Calculated properties

ZnHg3S4 in Cm, #8 | DFT (PBEsol) | V/N 24 A^3/atom
Sr2TiPbO6 in Fm-3m, #225 | LAK | electron band mass 0.37 mₑ